DFT results

Sr2LiNSe in P4/mmm, no. 123 by HSE06 => calculated direct band gap 1.252 eV, mh* (harmonic average over directions) 0.763 m_0
Tl4Sr2BaO9 in R32, no. 155 by r2SCAN => calculated direct band gap 0.482 eV